Computed values

Mg-Ti-Ir-Ga compound MgTiIrGa (F-43m)
functional: HSE06 hybrid DFT
volume: 14.8 Å³/atom

Sn3Ge3N8 (R-3m)
functional: AM05
calculated band gap: 0.99 eV